DFT results

Crystal	Symmetry	Case	Method	d_min(N-Al) [Å]	d_min(N-Nb) [Å]	d(N–nearest ideal Al site) [Å]	Site-to-site distance d for the N jump [Å]
tetragonal NbAl3	I4/mmm	nitrogen hopping between interstitial positions, at the highest-energy saddle point for 3D diffusion, N coordinated by 3 Al and 1 Nb	r²SCAN	1.77	2.12	1.44	1.72